Simulation summary

Within DFT (r2SCAN), HfPdAgCd (space group F-43m) is found to have a ΔEf of -0.30 eV per atom.
Mg2CdZn3S6 (space group P3m1) was studied in RPA@r2SCAN, where its ΔEf equals -1.14 eV per atom.
Within SevenNet-0+D3(BJ) (machine-learned potential), KCdSbCl₆ (space group P312, trigonal) (under biaxial strain of -3% in the (0001) plane) is found to have a min. optical phonon freq. at Γ (imag. as negative) of 22.78 1/cm.
L21 TiCu₂In was studied in r2SCAN-L, where its mean density of states in a window of roughly ±0.2 eV centred on EF equals 0.496 states/eV per atom and its mean carrier speed at the Fermi energy equals 4.313 10⁵ m/s.
Within rSCAN, B₃AlP₃As (space group Amm2, orthorhombic) (at 1.5 GPa) is found to have a volume per atom of 14.2 Å³ per atom.
Within AM05, Ba2ZnSeO6 (space group Fm-3m) is found to have a longitudinal sound speed in the polycrystalline material of 5.431 km/s, a speed of sound (shear waves, polycrystal) of 2.858 km/s and a Debye temperature ΘD from the average sound velocity of 408.9 K.
Mn₂OSe (space group I-42d, tetragonal) was studied in DFT (PBEsol) (remark: not the ground state), where its total magnetic moment per atom equals 2.42 μB/atom.
Within DFT (r2SCAN), ordered In₀.₇₅Al₀.₂₅P₀.₇₅Sb₀.₂₅ (space group Pmm2, orthorhombic) (under biaxial strain of +2% in the (100) plane) is found to have a volume per atom of 27.2 Å³ per atom.